Computed values

r²SCAN+rVV10 predicts that the reaction PH3(g) → PH2* + H* (dissociative adsorption) at two atoms of one trimer (bare As and bare As) on clean GaAs(111)B-2×2 (1.66 nm² cell) has a zero-point correction to the activation barrier (from the adsorbed state) of -0.02 eV, a zero-point correction to the transition-state energy (relative to the separated reactants) of 0.02 eV, a zero-point correction to the adsorption energy before reaction of 0.04 eV and a zero-point correction to the reaction energy (from the separated reactants to the product) of 0.03 eV.

CCSD(T)//ωB97X-D3(BJ) predicts that gaseous TiCl2(OH)2 (name: dichlorodihydroxotitanium) (remark: not checked against measurements; a large triples correction) has an anion vertical detachment energy of 2.41 eV.

r²SCAN + Boltzmann transport with a constant mean free path gives purple plague (AuAl2) (Fm-3m) (r2SCAN structure) (remark: this method missed its lab check) an ordinary weak-field Hall coefficient at 295 K (negative if electron-like) of 1.96 ×10⁻¹⁰ m³/C.

DD-r²SCAN predicts that F on O's site in hexagonal La2O3 (P-3m1) (in its lowest form at each charge) (remark: not checked against measurements) has a relaxation volume (charge -1, Fermi level at the valence band top) of 6.4 Å³ and a relaxation volume (charge -1, Fermi level at the conduction band bottom) of 6.0 Å³.

transition-state theory on HSE06-D3(BJ)//r²SCAN+rVV10 gives the reaction O-[C3H9Si]* + MoO2Cl2 → O-MoOCl2(O[C3H9Si])* at a full inhibitor layer of (dimethylamino)trimethylsilane (bound by SiMe3(NMe2) + H* → SiC3H9* + C2H7N; 2.5 per nm²), less one molecule per cell, on amorphous Si2N2O with 1.7 NH2, 3.4 OH and 3.4 NH per nm² (1.18 nm² cell, gas at 10 Pa) (remark: not checked against measurements; an unconfirmed saddle; its edge-sharing tetrahedra may be unusually reactive; one patch of a glass that a learned potential made; the product can fall back, so it assumes a further step that takes 1 s; the slab has a lower form; with estimated vibrations) a log10 of the net rate per site in s⁻¹, ignoring competing reactions (250 °C) of -12.4, a log10 of the net rate per site in s⁻¹, ignoring competing reactions (400 °C) of -11.8 and a log10 of the net rate per site in s⁻¹, ignoring competing reactions (550 °C) of -12.3.

DFT (r2SCAN) gives clean Si-terminated RhSi(001) surface (MnP-type structure) (cleaved so that the top layer lies 0.73 Å above the next layer, (Si), 1×1 cell) a relaxation of the top interlayer spacing (negative if it contracts) of -3.3 %.

ωB97X-D3(BJ) predicts that the gas-phase ligand-exchange reaction WF6 + SiH2Cl2 → WClF5 + SiH2ClF has a W-F distance (reacting bond in the first reactant) of 1.84 Å, a W-F Mayer bond order (reacting bond in the first reactant) of 1.09, a Hirshfeld charge on the W in the first reactant of 0.99 e, a Si-Cl distance (reacting bond in the second reactant) of 2.04 Å, a Si-Cl Mayer bond order (reacting bond in the second reactant) of 1.18 and a Hirshfeld charge on the Si in the second reactant of 0.35 e.

r²SCAN-D4//ωB97X-D3(BJ) gives the gas-phase dissociative ionization e⁻ + InMe(OEt) → InMe + OEt⁺ (rearranged) + 2 e⁻ (remark: not checked against measurements) a thermochemical threshold energy at 0 K of 8.32 eV.

optB88-vdW//rev-vdW-DF2 gives PF3 adsorbed on Ru(0001) with an O precoverage of 9.8 nm⁻² (cell cross-section 1.02 nm^2) (remark: the same calculation in rev-vdW-DF2 missed its lab check on clean surfaces) an adsorption energy (negative if bound) of -1.43 eV and a change in adsorption energy from the clean surface (positive if weaker) of 0.37 eV.

ωB97X-D3(BJ) gives gaseous WEtCl5 (name: pentachloro(ethyl)tungsten) a Hirshfeld charge on the W atom of 0.56 e, a Hirshfeld charge on the ethyl ligand of -0.01 e, a least positive Hirshfeld charge on one Cl atom of -0.16 e and a most positive Hirshfeld charge on one Cl atom of -0.09 e.

rev-vdW-DF2 gives the reaction Ru(CH3NC(CH3)NCH2)* → Ru* + CH3NC(CH3)NCH2* on Ru/Si-terminated CsCl-type RuSi(110) (remark: the saddle is mainly another motion than the bond's breaking) a Ru-C distance in the transition state (breaking bond) of 3.68 Å, a magnitude of the transition state's imaginary frequency (rigid slab) of 235 cm-1, a net Bader charge on the adsorbate in the transition state of -0.98 e and a zero-point correction to the forward barrier of -0.06 eV.

rev-vdW-DF2 predicts that the adsorbed Ta(NH2)I4 species on the N-terminated (10-11) facet of ε-phase TaN (remark: this method missed its lab check; some starts fell apart, so it may be short-lived) has a formation energy (against Ta(s), HI(g), NH3(g) and H2(g)) of -8.95 eV.

r²SCAN+rVV10 predicts that one NO molecule in vitreous Si4O5N2 (at one cell's bottleneck, in a ring of 7 Si, 2 N and 5 O atoms, centred 1.81 Å from the nearest atom of the undisturbed glass, closest contact N to O 2.17 Å, at the transition state) (remark: a learned potential made the glass; the search can miss sites where the gas takes an electron or reacts) has a Bader charge of the molecule of -0.08 e, a share of the free molecule's spin that stays on it of 0.94, a bond length in the molecule of 1.172 Å, a largest displacement of an atom of the glass of 0.53 Å and a strain energy of the glass of 0.92 eV.

r²SCAN+rVV10 gives an F atom (bonded to Ti, and to Al of the surface; one of 2 alike) of intact adsorbed TiF4 on clean RuAl(110) surface (coverage = 1.00/nm2) a bond length F-Ti of 2.02 Å, a bond length F-Al (to the surface) of 1.85 Å and a height above the adsorbate-free surface's top heavy atom of 2.0 Å.

DFT (r2SCAN) predicts that an O atom (bonded to 2 Ga and 1 Zn; 3.89 Å from the defect) at an O vacancy holding two H (charge 0; as two H on metals; the missing O was bonded to 3 Ga; nearest metals Ga at 1.6 Å, Ga at 2.0 Å, Ga at 2.1 Å, Ga at 3.5 Å and Ga at 3.5 Å) in amorphous Ga-Zn oxide (Ga:Zn = 5:1) (remark: not checked against measurements; a learned potential made the glass; with the core hole its sign may differ) has an initial-state O 1s binding-energy shift (relative to its element's mean in the defect-free film) of -0.25 eV and an initial-state O 1s binding-energy shift (relative to the same atom without the defect) of -0.14 eV.

HISS gives oxygen vacancy with incorporated sulfur near the interface between amorphous HfO2 and the amorphous InGaZn4O7 beneath it (z = 0.6 Å into amorphous InGaZn4O7, with z = 0 at interface 1) (remark: one site in one model; a metastable level in HSE06; includes a wider rearrangement of the stack; the same calculation in HSE06 missed its lab check) a transition level above valence band of amorphous InGaZn4O7 (+3/+2) of 1.47 eV.